DFT results

Q: What does r2SCAN give for a trigonal MoTiAs$_2$(10-10) slab in P-3m1, no. 164?
A: The work function φ is 4.54 eV.

Q: What does r2SCAN give for an orthorhombic Cd$_6$Pd(112) slab in Cmcm, no. 63?
A: The work function φ is 4.03 eV.

Task: estimate the PBEsol result for a tetragonal AlInPd$_2$(102) slab in P4/mmm, no. 123.
Answer: work function φ 4.67 eV

Q: What does r²SCAN+rVV10 give for the (11-20) surface of 9R Li in R-3m?
A: The work function φ is 3.00 eV.
Experiment gives Li (bcc, Im-3m) a work function of 2.93 eV (298 K).

Q: What does PBEsol give for the (10-11) surface of Hf3O in R-3c?
A: The work function φ is 3.30 eV.

Task: estimate the r2SCAN result for an orthorhombic In$_2$NiCa(010) slab in Cmcm, no. 63 (no spin).
Answer: work function φ 2.76 eV

Task: estimate the r2SCAN result for a hexagonal Fe$_4$LuB(11-22) slab in P6/mmm, no. 191.
Answer: work function φ 3.91 eV

Task: estimate the r2SCAN result for a monoclinic Pt$_2$Se$_3$(20-1) slab in C2/m, no. 12.
Answer: work function φ 5.03 eV

Q: What does r2SCAN give for a L12 Pd$_3$V(211) slab?
A: The work function φ is 4.49 eV.

Q: What does r2SCAN give for the (101) surface of KAuSn in Pnma?
A: The work function φ is 2.09 eV.

Task: estimate the r2SCAN result for a cubic AgTe$_3$(221) slab in Im-3m, no. 229.
Answer: work function φ 4.61 eV

Q: What does r2SCAN give for the (100) surface of Sc12Ni6In in Im-3?
A: The work function φ is 3.28 eV.

Q: What does r2SCAN give for a tetragonal Tc$_5$Si$_3$(321) slab in I4/mcm, no. 140?
A: The work function φ is 4.58 eV.

Task: estimate the r2SCAN result for a hexagonal Ga$_3$Ti$_5$O(10-12) slab in P6$_3$/mcm, no. 193.
Answer: work function φ 4.17 eV

Q: What does r²SCAN+rVV10 give for the (11-23) surface of Nb6MoRu in R-3m?
A: The work function φ is 4.09 eV.

Task: estimate the r2SCAN result for a cubic AlPu$_3$(111) slab in Pm-3m, no. 221.
Answer: work function φ 3.12 eV